gas-phase ion-pair formation e⁻ + VH(vinyl)3 → V(vinyl)3⁺ (rearranged) + H⁻ + e⁻; B2GP-PLYP-D3(BJ)//ωB97X-D3(BJ) (remark: not checked against measurements); 0 K thermochemical threshold energy: 7.75 eV
the gas-phase dissociative ionization e⁻ + CuF(hfac) → Cu(hfac) + F⁺ + 2 e⁻, hfac: hexafluoroacetylacetonato; PBE0-D3(BJ)//ωB97X-D3(BJ) (remark: not checked against measurements; the double hybrid and the other functionals disagree); 0 K thermochemical threshold energy: 21.15 eV
gas-phase dissociative ionization e⁻ + TaCl3(NMe2) → TaCl3 + NMe2⁺ (rearranged) + 2 e⁻; PBE0-D3(BJ)//ωB97X-D3(BJ) (remark: not checked against measurements; a ground state's spin is unsure); 0 K thermochemical threshold energy: 9.68 eV
gas-phase dissociative electron attachment e⁻ + Ir(iPr-amd)(C2H4) → Ir(C2H4)⁻ + iPr-amd, iPr-amd: N,N'-diisopropylacetamidinato; PBE0-D3(BJ)//ωB97X-D3(BJ) (remark: not checked against measurements; a ground state's spin is unsure); 0 K thermochemical threshold energy: 3.09 eV
gas-phase dissociative ionization e⁻ + MgCp(NEt2) → MgCp + NEt2⁺ (rearranged) + 2 e⁻; r2SCAN-D4//ωB97X-D3(BJ) (remark: not checked against measurements); 0 K thermochemical threshold energy: 8.03 eV
gas-phase dissociative ionization e⁻ + YH(OiPr)2 → Y(OiPr)2 + H⁺ + 2 e⁻; r2SCAN-D4//ωB97X-D3(BJ) (remark: not checked against measurements); 0 K thermochemical threshold energy: 16.39 eV
gas-phase dissociative electron attachment e⁻ + CoEt(CO)4 → Co(CO)4 + C2H5⁻; PBE0-D3(BJ)//ωB97X-D3(BJ) (remark: not checked against measurements; the double hybrid and the other functionals disagree); 0 K thermochemical threshold energy: 1.79 eV
gas-phase dissociative electron attachment e⁻ + ScCp2(SiH3) → ScCp2⁻ + SiH3; PBE0-D3(BJ)//ωB97X-D3(BJ) (remark: not checked against measurements; a ground state's spin is unsure); 0 K thermochemical threshold energy: 2.34 eV
gas-phase dissociative electron attachment e⁻ + La(NMe2)3 → La(NMe2)2⁻ + NMe2; PBE0-D3(BJ)//ωB97X-D3(BJ) (remark: not checked against measurements); 0 K thermochemical threshold energy: 2.73 eV
gas-phase dissociative ionization e⁻ + CoCp(CO)(SMe2) → CoCp(CO)⁺ + Me2S + 2 e⁻; B2GP-PLYP-D3(BJ)//ωB97X-D3(BJ) (remark: not checked against measurements; the double hybrid and the other functionals disagree; a ground state's spin is unsure); 0 K thermochemical threshold energy: 9.40 eV
gas-phase ion-pair formation e⁻ + W(vtms)(CO)4 → W(vtms)(CO)3⁻ (rearranged) + CO⁺ + e⁻, vtms: vinyltrimethylsilane; ωB97M-V//ωB97X-D3(BJ) (remark: not checked against measurements); 0 K thermochemical threshold energy: 14.24 eV
gas-phase dissociative electron attachment e⁻ + ScCl3(PMe3) → ScCl2(PMe3) + Cl⁻; B2GP-PLYP-D3(BJ)//ωB97X-D3(BJ) (remark: not checked against measurements); 0 K thermochemical threshold energy: 2.07 eV
gas-phase dissociative ionization e⁻ + CrCp(OH) → CrCp + OH⁺ + 2 e⁻; ωB97M-V//ωB97X-D3(BJ) (remark: not checked against measurements); 0 K thermochemical threshold energy: 17.41 eV
gas-phase dissociative electron attachment e⁻ + CoCp(C4H6) → CoCp⁻ + 1,3-C4H6, ligand: butadiene; ωB97M-V//ωB97X-D3(BJ) (remark: not checked against measurements; a structure keeps a stray imaginary mode); 0 K thermochemical threshold energy: 1.50 eV
the gas-phase dissociative electron attachment e⁻ + CrO2(OH)(OiPr) → CrO2(OH) + OiPr⁻; B2GP-PLYP-D3(BJ)//ωB97X-D3(BJ) (remark: not checked against measurements; the double hybrid and the other functionals disagree; spin-contaminated); 0 K thermochemical threshold energy: 4.30 eV
gas-phase dissociative electron attachment e⁻ + Pd(NH2)(hfac) → Pd(hfac) + NH2⁻, hfac: hexafluoroacetylacetonato; ωB97M-V//ωB97X-D3(BJ) (remark: not checked against measurements); 0 K thermochemical threshold energy: 1.27 eV